According to r²SCAN+rVV10, Hf(NEt2)4 adsorbed on Ru(0001), with a quarter layer of O in hcp hollows (2×2) (molecular adsorption, coverage 0.57 nm⁻²) has a net Bader charge on the adsorbate of 0.58 e and a work function change on adsorption of -1.15 eV.
According to rev-vdW-DF2, CH2 adsorbed on Mo(110) precovered with 5.3 CH3 per nm² (1.12 nm² cell) (remark: the layer rearranges into a higher form than its reference, and a lower one may exist) has a net Bader charge on the adsorbate of -0.85 e, a work function change on adsorption of 0.13 eV and a highest harmonic wavenumber of the adsorbate of 2940 cm-1.